Calculated properties

Crystal	Symmetry	System	Method	Remark	Result
a 6-atom Zn cluster on bare rutile TiO2(110)	-	lowest form found, unreacted with the surface	rev-vdW-DF2	the same calculation in r2SCAN+rVV10 missed its lab check; depends on the slab's thickness	energy gain per atom on clustering of isolated adatoms (positive if clustering is favourable) 0.34 eV; E_(N−1) + E1 − EN (adsorbed clusters and isolated adatom) 0.29 eV; E/atom above the bulk metal 0.48 eV; per-atom atomization energy of the supported cluster, to free atoms and the bare surface 0.63 eV; fragmentation energy into adsorbed clusters of 4 and 2 atoms 0.10 eV; fragmentation energy into adsorbed clusters of 3 and 3 atoms -0.43 eV
α-Al2O3	R-3c	interstitial C, in the lowest form on its migration path	hybrid DFT (HSE06)	depends on the cell's size; a rival form or path lies close; not checked against measurements	relaxation volume at charge +4, Fermi level at the top of the valence band 13.4 Å³; relaxation volume ΔV_rel of the +4 charge state, Fermi energy at the conduction band edge 46.3 Å³
platinum	Fm-3m	freestanding (111) thin film (t = 1.13 nm), 5 atomic layers, with 7.5 Cl atoms/nm² adsorbed in an ordered layer on the top face, 300 K, current along [1-21]	RPBE on rescaled PBEsol geometries	not checked against measurements; the adsorbed atoms are so close that they probably repel and overlap	ballistic Landauer conductance per width 21.7 G₀/nm; ballistic electrical conductance divided by cross-section area 1.46 ×10¹⁵ S/m²; ballistic conductance per unit area normalised by its bulk value 0.716; relative conductivity σ/σ_bulk (constant-τ approximation, same τ for both) 0.472; ballistic conductance relative to the clean film along the same crystal direction 0.832
divanadium nitride	P-31m	Re_i defect	optB86b-vdW on r²SCAN geometries	not checked against measurements	dissolution energy of Re, referenced to bulk Re 5.89 eV
(101) surface of α-cristobalite SiO2 with 4.9 Q³ silanols per nm²	-	reaction La-O-H* + SiH3(NiPr2) → La-O-SiH3* + HNiPr2 (next cycle's ligand exchange; following O-H* + LaCp3 → O-La(C5H5)2* + CpH and then O-La(C5H5)2* + H2O → O-La(C5H5)(OH)* + CpH and then O-La(C5H5)(OH)* + H2O → O-La(OH)2* + CpH; the grafted La is bonded to two O and two OH of the surface), 1.63 nm² cell	rev-vdW-DF2//r²SCAN+rVV10	not checked against measurements; the reference surface relaxed to a lower form; the starting fragment isn't quite the equation's	pre-reaction adsorption energy (negative = energetically favorable) -1.09 eV; E(separated products) − E(separated reactants) -0.49 eV; E(separated products) − E(separated reactants) at the best site found -0.61 eV; pre-desorption reaction energy E_rxn (vs. separated reactants) -1.20 eV; E_des of the gas-phase product 0.70 eV
thermal ALD of TiN on N/Ti-terminated TiN(100) from Ti(C6H6)2, then NH3, then H2	-	doses: 10 Pa for 2 s then 100 Pa for 10 s then 100 Pa for 10 s, with 5 s purges	a mean-field microkinetic model on optB88-vdW//rev-vdW-DF2 (worse than guessing on published processes)	this model missed its lab check; the model lacks some of a nitride's states, so a lack of growth may be false; growth from the precursor alone may be false; the model has no sink for the precursor's carbon, so any that stays limits growth; no growth of TiN; that may be false, as this functional puts deposition too far uphill; the lack of growth may be false, as a ligand can't leave in the model	net growth per cycle of nitrogen at a deposition temperature of 100 °C 0.00 atoms/nm²; net growth per cycle of titanium at a deposition temperature of 100 °C 0.00 atoms/nm²; net growth per cycle of nitrogen at a deposition temperature of 200 °C 0.0057 atoms/nm²; net growth per cycle of titanium at a deposition temperature of 200 °C 0.0057 atoms/nm²
Si	Fd-3m	S on Si's site at the perfect 60° dislocation, Burgers vector 1/2⟨110⟩, line along ⟨110⟩, glide plane (111), core structure: glide set, with a 5/7 ring and its core atoms paired along the line, one defect per 15.4 Å of line	DFT (r2SCAN)	this method missed its lab check; the clean dislocation would itself be charged	dislocation binding energy with the Fermi level at the middle of the band gap, positive if attractive, defect charge +1 in the bulk and 0 at the dislocation core 1.76 eV
rupture by HF in an aqueous medium of the silicon-silicon bond in the Si(OH)3-Si(SiH3)(GeH3)2 cluster used to model SiGe	-	3 further explicit waters, etchant at 1 mol/L, associative path	B3LYP-D4/C-PCM	this method missed its lab check	Gibbs free energy rise ΔG (25 °C, between the two barrier-defining points of ωB97M-V) 76.3 kJ mol⁻¹
ferroelectric orthorhombic hafnium oxide	-	Y_Hf-Va_O, charge 0, spin 1/2, on the O site with 3 Hf at a mean 2.10 Å, about C1 symmetry, nucleus: Y with 7 O at 2.21 to 3.01 Å, part of the defect, 3.79 Å from the atom with the most spin	PBEsol on HSE06 geometries	hardly checked against measurements for such a metal; the electron may be partly the host's own; the isotropic part lacks core polarization	isotropic part of the ⁸⁹Y hyperfine tensor -74.5 MHz; A_dip(⁸⁹Y) (A∥ = A_iso + 2A_dip) -6.14 MHz
bixbyite indium oxide	Ia-3	Bi_In defect, C2-symmetric In site, charge +2	DFT (r2SCAN)	-	on-site spring constant k_min of bismuth in the most compliant direction 26.2 eV/Å²; on-site force constant of Bi along the intermediate principal axis 29.3 eV/Å²; on-site force constant of Bi along the stiffest direction 32.4 eV/Å²
monoclinic ZrO2	P21/c	Sc on Zr's site next to a vacancy of O, charge 0, spin 1/2, on the O site with 3 Zr at a mean 2.09 Å, about C1 symmetry, nucleus: O with 3 Zr at 2.11 to 2.30 Å and 1 Sc at 2.22 Å, 4.44 Å from the atom with the most spin	hybrid DFT (HSE06)	-	isotropic hyperfine parameter a for ¹⁷O -7.57 MHz; ¹⁷O dipolar hyperfine coupling T (A∥ = a_iso + 2T) -3.69 MHz; CQ(¹⁷O) 0.94 MHz; asymmetry parameter of the electric-field-gradient (EFG) tensor 0.62; Voronoi atomic spin population ρ 0.053 electrons; s-orbital spin population in the atom's PAW sphere 0.001 electrons
interstitial O atom close to the interface of a-Al2O3 with bixbyite-type In2O3(001)	-	2.7 Å into the amorphous Al2O3 from interface 2, bonded to 1 Al + 1 In + 1 O at charge +2, bonded to 2 Al + 2 In at charge -2, Fermi level at the VBM of bixbyite In2O3, against O2 molecules	DFT (r2SCAN)	one site in one model; not checked against measurements	formation energy (q = 0) 0.76 eV